RPBE on r2SCAN geometries gives a gallium atom occupying an aluminum lattice site in TiAl3 (titanium trialuminide) in I4/mmm (most favorable crystallographically distinct site, rich conditions limited only by the pure elements or spontaneous vacancies, no other intermetallics or compounds included) (remark: not checked against measurements) a dissolution energy of Ga from bulk Ga (Ti-rich) of -0.52 eV and a dissolution energy of Ga from bulk Ga (Al-rich) of -0.01 eV.